PET-MAD-S 1.6 (machine-learned potential) gives monoclinic Hf2Zr3TiN6 (Cm, No. 8) (+1.5% biaxial strain in the (001) plane, other dimensions held) a strain energy per atom of 8.284 meV atom⁻¹ and a mean in-plane stress σ_∥ (positive = tensile) of 7.336 GPa. PET-OMat-S (machine-learned potential) gives gamma-Si3N4 (Fd-3m, No. 227) (+1% biaxial strain in the (001) plane, other dimensions held) a strain energy per atom of 3.633 meV atom⁻¹ and a mean in-plane stress σ_∥ (positive = tensile) of 6.676 GPa. DFT (PBEsol) predicts that cubic HfNiSi (F-43m, No. 216) (-2.25% biaxial strain in the (001) plane) has a strain energy per atom of 17.32 meV atom⁻¹ and a mean in-plane stress σ_∥ (positive = tensile) of -7.713 GPa. DFT (PBEsol) gives anatase-type ZrO2 (-0.75% uniaxial strain along [001]) a strain energy per atom of 0.373 meV atom⁻¹ and a σ_uniaxial (tensile > 0) of -0.952 GPa. MACE-MPA-0 (machine-learned potential) predicts that rhombohedral Ge2STe (R3m, No. 160) (+1% biaxial strain in the (10-10) plane) has a strain energy per atom of 0.566 meV atom⁻¹ and a mean in-plane stress σ_∥ (positive = tensile) of 0.382 GPa. DFT (PBEsol) predicts that KLaSn2O6 (P4/mmm) (+2% biaxial strain in the (001) plane) has a strain energy per atom of 9.638 meV atom⁻¹ and a mean in-plane stress σ_∥ (positive = tensile) of 5.823 GPa. MACE-MPA-0 (machine-learned potential) gives tetragonal LaMn2Si2 (I4/mmm, No. 139) (+3% uniaxial strain along [110]) a strain energy per atom of 6.667 meV atom⁻¹ and a σ_uniaxial (tensile > 0) of 3.929 GPa. PET-OMat-S (machine-learned potential) gives CoNi4Si10 (R-3m) (+2.4% biaxial strain in the (0001) plane, other dimensions held) a strain energy per atom of 14.92 meV atom⁻¹ and a mean in-plane stress σ_∥ (positive = tensile) of 7.364 GPa.